First-principles data

Within hybrid DFT (HSE06), the Mg2CaS3(10-10) surface (P-3m1, no. 164) (9.8 Å film) is found to have a theoretical VBM–CBM gap of 1.68 eV.
Within hybrid DFT (HSE06), the NbHf4C5(100) surface (I4/m, no. 87) (7.2 Å film) is found to have a theoretical VBM–CBM gap of 0.00 eV.
the Zn6Ir2Mg(11-20) surface (R-3m, no. 166) (7.3 Å film) was studied in DFT (PBEsol), where its theoretical VBM–CBM gap equals 0.00 eV.
Within DFT (r2SCAN), the ordered Ga0.4Al0.6P(11-20) surface (R3m, no. 160) (7.7 Å film) is found to have a theoretical VBM–CBM gap of 1.64 eV.
Within hybrid DFT (HSE06), the (100) surface of Ta5Pt (C2/m) (9.6 Å film) is found to have a theoretical VBM–CBM gap of 0.00 eV.
Within r2SCAN+D3(BJ), a freestanding sheet of AgP2VS6 (P2/c, no. 13) (1 layer) (remark: not the ground state) is found to have a theoretical VBM–CBM gap of 0.24 eV.
Within hybrid DFT (HSE06), Mg3Ba (Fm-3m, no. 225) is found to have a theoretical VBM–CBM gap of 0.00 eV.
the Rh3Ti2(001) surface (I4/mmm, no. 139) (14.9 Å film) was studied in HSE12, where its theoretical VBM–CBM gap equals 0.00 eV.